First-principles data

r²SCAN predicts that Mg₄Pt₂InGe (P6̄m2) has an electrons per atom (filled shells, Ge 4s) of 1.7, a band centre from the Fermi level (filled shells, Ge 4s) of -8.92 eV, an electrons per atom (filled shells, Ge 4p) of 3.5 and a band centre from the Fermi level (filled shells, Ge 4p) of -3.45 eV.
r²SCAN predicts that LaAlGe₂O₇ (P2₁/c) has an electrons per atom (filled shells, La 5d) of 1.1, a band centre from the valence band top (filled shells, La 5d) of -2.75 eV, an electrons per atom (filled shells, La 4f) of 0.2, a band centre from the valence band top (filled shells, La 4f) of -1.91 eV, an electrons per atom (filled shells, Al 3p) of 0.6 and a band centre from the valence band top (filled shells, Al 3p) of -3.74 eV.
r2SCAN+rVV10 predicts that Li₃VO₄·8H₂O (P1) has an electrons per atom (filled shells, V 3d) of 2.9, a band centre from the valence band top (filled shells, V 3d) of -2.27 eV, an electrons per atom (filled shells, O 2p) of 5.0, a band centre from the valence band top (filled shells, O 2p) of -2.76 eV, an electrons per atom (filled shells, H 1s) of 0.4 and a band centre from the valence band top (filled shells, H 1s) of -6.38 eV.
r²SCAN gives Cs₂TlTiOF₅ (I4mm) an electrons per atom (filled shells, Ti 3d) of 1.9, a band centre from the valence band top (filled shells, Ti 3d) of -3.14 eV, an electrons per atom (filled shells, O 2p) of 4.8, a band centre from the valence band top (filled shells, O 2p) of -1.21 eV, an electrons per atom (filled shells, F 2p) of 5.7 and a band centre from the valence band top (filled shells, F 2p) of -3.15 eV.
r²SCAN predicts that LaMg₆Ge₂ (P4/mmm) has an electrons per atom (filled shells, Ge 4p) of 3.6 and a band centre from the Fermi level (filled shells, Ge 4p) of -2.74 eV.
r2SCAN+rVV10 gives CoAu₂(CN)₈·8H₂O (P1̄) an electrons per atom (filled shells, Co 3d) of 7.2, a band centre from the valence band top (filled shells, Co 3d) of -1.74 eV, an electrons per atom (filled shells, Au 5d) of 9.0, a band centre from the valence band top (filled shells, Au 5d) of -6.61 eV, an electrons per atom (filled shells, C 2p) of 2.6 and a band centre from the valence band top (filled shells, C 2p) of -4.99 eV.
r2SCAN+rVV10 predicts that RbCrSnTe₃ (P2₁/m) has an electrons per atom (filled shells, Rb 4p) of 6.0, a band centre from the valence band top (filled shells, Rb 4p) of -12.30 eV, an electrons per atom (filled shells, Cr 3d) of 4.8, a band centre from the valence band top (filled shells, Cr 3d) of -2.44 eV, an electrons per atom (filled shells, Sn 5s) of 1.6 and a band centre from the valence band top (filled shells, Sn 5s) of -7.02 eV.
r²SCAN predicts that Pd₇Sn₃ (C2/m) has an electrons per atom (filled shells, Pd 4d) of 9.4, a band centre from the Fermi level (filled shells, Pd 4d) of -3.13 eV, an electrons per atom (filled shells, Sn 5s) of 1.4, a band centre from the Fermi level (filled shells, Sn 5s) of -8.17 eV, an electrons per atom (filled shells, Sn 5p) of 2.5 and a band centre from the Fermi level (filled shells, Sn 5p) of -4.22 eV.
r2SCAN+rVV10 predicts that C₁₉H₁₅OP (P1̄) has an electrons per atom (filled shells, O 2p) of 4.6 and a band centre from the valence band top (filled shells, O 2p) of -3.95 eV.
r2SCAN+rVV10 predicts that C₁₂H₈O₄Pb (C2/c) has an electrons per atom (filled shells, C 2p) of 2.7, a band centre from the valence band top (filled shells, C 2p) of -4.77 eV, an electrons per atom (filled shells, O 2p) of 4.7 and a band centre from the valence band top (filled shells, O 2p) of -3.23 eV.
r²SCAN gives MgSi (P1̄) an electrons per atom (filled shells, Si 3p) of 3.6 and a band centre from the Fermi level (filled shells, Si 3p) of -3.65 eV.
r²SCAN gives Ba₂Sr₃Ge₃Si₄ (P6̄2m) an electrons per atom (filled shells, Ba 5p) of 6.0, a band centre from the Fermi level (filled shells, Ba 5p) of -13.88 eV, an electrons per atom (filled shells, Ge 4s) of 1.6, a band centre from the Fermi level (filled shells, Ge 4s) of -8.33 eV, an electrons per atom (filled shells, Ge 4p) of 3.5 and a band centre from the Fermi level (filled shells, Ge 4p) of -2.27 eV.
r²SCAN predicts that Na4MnN3 (C2/c) has an electrons per atom (filled shells, Mn 3d) of 5.2, a band centre from the valence band top (filled shells, Mn 3d) of -2.87 eV, an electrons per atom (filled shells, N 2p) of 4.3 and a band centre from the valence band top (filled shells, N 2p) of -2.27 eV.
r2SCAN+rVV10 gives Ag₂HgIBr₃ (Cm) an electrons per atom (filled shells, Br 4p) of 5.6 and a band centre from the valence band top (filled shells, Br 4p) of -2.65 eV.
r2SCAN+U predicts that Tl₃CuF₆ (I4/mmm) has an electrons per atom (filled shells, F 2p) of 5.6 and a band centre from the valence band top (filled shells, F 2p) of -4.42 eV.
r²SCAN predicts that Y₃RhIr₂InSn₂ (Amm2) has an electrons per atom (filled shells, Sn 5p) of 2.7 and a band centre from the Fermi level (filled shells, Sn 5p) of -3.09 eV.
r²SCAN gives BaAu₂GeS₄ (C222₁) an electrons per atom (filled shells, Ba 5p) of 6.0, a band centre from the valence band top (filled shells, Ba 5p) of -13.08 eV, an electrons per atom (filled shells, Au 5d) of 9.6, a band centre from the valence band top (filled shells, Au 5d) of -3.45 eV, an electrons per atom (filled shells, Ge 4s) of 1.2 and a band centre from the valence band top (filled shells, Ge 4s) of -10.53 eV.
r²SCAN predicts that NdMnGeH (P4/nmm) has an electrons per atom (filled shells, Nd 5d) of 2.1, a band centre from the Fermi level (filled shells, Nd 5d) of -3.34 eV, an electrons per atom (filled shells, Mn 3d) of 5.5, a band centre from the Fermi level (filled shells, Mn 3d) of -3.47 eV, an electrons per atom (filled shells, Ge 4s) of 1.4 and a band centre from the Fermi level (filled shells, Ge 4s) of -9.07 eV.
r2SCAN+rVV10 gives In₂Te₃ (P2₁/c) an electrons per atom (filled shells, In 5s) of 1.1, a band centre from the valence band top (filled shells, In 5s) of -5.97 eV, an electrons per atom (filled shells, In 5p) of 1.7, an electrons per atom (filled shells, Te 5s) of 1.8, a band centre from the valence band top (filled shells, Te 5s) of -10.81 eV and an electrons per atom (filled shells, Te 5p) of 4.3.
r2SCAN+rVV10 gives C₉H₁₄N₃O₁₀S₃Tb (P1̄) an electrons per atom (filled shells, N 2p) of 3.6, a band centre from the valence band top (filled shells, N 2p) of -3.55 eV, an electrons per atom (filled shells, H 1s) of 0.5, a band centre from the valence band top (filled shells, H 1s) of -6.03 eV, an electrons per atom (filled shells, Tb 5d) of 1.1 and a band centre from the valence band top (filled shells, Tb 5d) of -4.20 eV.
r²SCAN predicts that ScHf₆Zr (Amm2) has an electrons per atom (filled shells, Sc 3d) of 1.8, a band centre from the Fermi level (filled shells, Sc 3d) of -1.38 eV, an electrons per atom (filled shells, Hf 5d) of 3.0, a band centre from the Fermi level (filled shells, Hf 5d) of -1.58 eV, an electrons per atom (filled shells, Zr 4d) of 3.1 and a band centre from the Fermi level (filled shells, Zr 4d) of -1.53 eV.
r2SCAN+rVV10 gives Sr₆Bi₂SbI₃ (C2/m) an electrons per atom (filled shells, Sb 5p) of 5.0, a band centre from the valence band top (filled shells, Sb 5p) of -0.90 eV, an electrons per atom (filled shells, I 5p) of 5.7 and a band centre from the valence band top (filled shells, I 5p) of -4.14 eV.
r2SCAN+U+rVV10 gives C4H16Mn2N2O14P2 (P21/c) an electrons per atom (filled shells, C 2p) of 2.2, a band centre from the valence band top (filled shells, C 2p) of -6.62 eV, an electrons per atom (filled shells, P 3p) of 1.1, a band centre from the valence band top (filled shells, P 3p) of -6.16 eV, an electrons per atom (filled shells, O 2p) of 5.0 and a band centre from the valence band top (filled shells, O 2p) of -4.40 eV.
r2SCAN+U gives Tl₂UBr₂Cl₄ (C2/m) an electrons per atom (filled shells, Tl 6s) of 2.0, a band centre from the valence band top (filled shells, Tl 6s) of -3.85 eV, an electrons per atom (filled shells, Tl 6p) of 0.6, an electrons per atom (filled shells, U 6d) of 2.2, an electrons per atom (filled shells, U 5f) of 2.8 and a band centre from the valence band top (filled shells, U 5f) of -0.79 eV.
r²SCAN predicts that Sr2Pd4AgGa3 (P-4m2) has an electrons per atom (filled shells, Pd 4d) of 9.4, a band centre from the Fermi level (filled shells, Pd 4d) of -3.20 eV, an electrons per atom (filled shells, Ag 4d) of 9.8, a band centre from the Fermi level (filled shells, Ag 4d) of -4.89 eV, an electrons per atom (filled shells, Ga 4s) of 1.4 and a band centre from the Fermi level (filled shells, Ga 4s) of -6.48 eV.
r²SCAN gives Eu₂CdTl (Fm3̄m) an electrons per atom (filled shells, Tl 6s) of 1.3, a band centre from the Fermi level (filled shells, Tl 6s) of -6.72 eV, an electrons per atom (filled shells, Tl 6p) of 2.3 and a band centre from the Fermi level (filled shells, Tl 6p) of -1.34 eV.
r²SCAN gives CuIn₂SbO₆ (R3) an electrons per atom (filled shells, Sb 5s) of 0.8, a band centre from the Fermi level (filled shells, Sb 5s) of -10.09 eV, an electrons per atom (filled shells, Sb 5p) of 1.1, a band centre from the Fermi level (filled shells, Sb 5p) of -6.72 eV, an electrons per atom (filled shells, O 2p) of 5.0 and a band centre from the Fermi level (filled shells, O 2p) of -4.82 eV.
r²SCAN gives In₇Sb (Fm3̄m) an electrons per atom (filled shells, In 5s) of 1.4, a band centre from the Fermi level (filled shells, In 5s) of -4.42 eV, an electrons per atom (filled shells, In 5p) of 1.6, a band centre from the Fermi level (filled shells, In 5p) of -3.79 eV, an electrons per atom (filled shells, Sb 5s) of 1.7 and a band centre from the Fermi level (filled shells, Sb 5s) of -8.75 eV.
r²SCAN predicts that RbBrF₆ (R3̄m) has an electrons per atom (filled shells, Rb 4p) of 6.0, a band centre from the valence band top (filled shells, Rb 4p) of -7.29 eV, an electrons per atom (filled shells, Br 4p) of 2.2, a band centre from the valence band top (filled shells, Br 4p) of -7.07 eV, an electrons per atom (filled shells, F 2p) of 5.4 and a band centre from the valence band top (filled shells, F 2p) of -2.67 eV.
r2SCAN+U gives CrTi₃Sb₂(PO₄)₆ (P1) an electrons per atom (filled shells, Sb 5p) of 1.8, a band centre from the valence band top (filled shells, Sb 5p) of -3.41 eV, an electrons per atom (filled shells, P 3p) of 1.0, a band centre from the valence band top (filled shells, P 3p) of -7.84 eV, an electrons per atom (filled shells, O 2p) of 5.0 and a band centre from the valence band top (filled shells, O 2p) of -5.64 eV.
r²SCAN predicts that La₃Cu₄In₂ (C2/m) has an electrons per atom (filled shells, La 5d) of 2.2, a band centre from the Fermi level (filled shells, La 5d) of -1.94 eV, an electrons per atom (filled shells, La 4f) of 0.1, a band centre from the Fermi level (filled shells, La 4f) of -1.62 eV, an electrons per atom (filled shells, Cu 3d) of 9.7 and a band centre from the Fermi level (filled shells, Cu 3d) of -3.17 eV.
r²SCAN predicts that CeOs₂Si₂ (I4/mmm) has an electrons per atom (filled shells, Si 3p) of 2.7 and a band centre from the Fermi level (filled shells, Si 3p) of -3.80 eV.